Within HSE, Al-site W in Al₃As₄In (space group P-43m, no. 215) (an ordered alloy) is found to have a distance from the W atom to its nearest neighbour, As (charge -1) of 2.54 Å and a displacement of the W atom from the lattice site (charge -1) of 0.00 Å.